First-principles data

MnSb2S4 [P-1], Br-on-S substitution (Br_S) (site 2 of 4), 1 out of 16 by r2SCAN (remark: not the ground state; doubtful: the moment doesn't fit the electron count, so bands are partly filled on this k-mesh) → net magnetic moment of the simulation cell (spin only) 20.33 μ_B, maximum local spin moment 4.460 μ_B
AlMn [Pm-3m], Sn-on-Mn substitution (Sn_Mn), 1 out of 16 by PBEsol+SOC → N(E) within ~0.4 eV of EF 1.082 states/eV per atom, highest atom-resolved orbital moment mL in absolute value 0.046 μ_B